compound & space group & method & remark & bulk modulus [GPa] \\
\hline
ScGa₁₁Ge₆O₃₀ & P1 & DFT (PBEsol) & doubtful: the cell isn't fully relaxed & 162 \\
MnRuIrGe & F-43m & DFT (PBEsol) & - & 255 \\
Mg₂Pd₃Sb & P-3m1 & DFT (PBEsol) & - & 117 \\
Sc₃CoZn₂ & P4/mmm & SevenNet-0 (machine-learned potential) & - & 83 \\
RuCoCu & P-3m1 & DFT (PBEsol) & - & 233 \\
Mo3Rh & Pm-3n & DFT (PBEsol) & - & 287 \\
Mg₆Rh₂Pd & P-3m1 & PET-OMAD-S (machine-learned potential) & - & 77 \\
InGa₂B₂P₅ & R3m & DFT (PBEsol) & - & 94 \\